First-principles data

Calculations on La2W2O9 (space group P-1) with r2SCAN yield an E_coh with spin-orbit coupling of 6.75 eV atom⁻¹.

With r2SCAN, we obtain for Li5TaO5 (space group C2/m) an E_coh with spin-orbit coupling of 5.22 eV atom⁻¹.

With r2SCAN, we obtain for Ir3Si5 (space group P2_1/c) an E_coh with spin-orbit coupling of 5.95 eV atom⁻¹.

With r2SCAN+rVV10, we obtain for TaHS2 (space group R3m) an E_coh with spin-orbit coupling of 5.09 eV atom⁻¹.